Formula  System  Theory  Remark  Charge state of lowest formation energy with EF at the germanium valence band edge [e]  q at EF = E_CBM of Ge [e]
germanium dangling bond backed by three germanium atoms near the interface between nitrided GeO2 and (001) germanium  0.9 Å into the Ge from interface 2  HISS  one site in one model; shallow levels aren't counted  0.00  -1
germanium dangling bond with two Ge neighbors and one O neighbor, near the interface between Ge(001) and Al2O3  0.8 Å into the Ge from interface 1, the upper (001) face of Ge against Al2O3  HSE06 hybrid DFT  one site in one model; shallow levels aren't counted  0.00  -1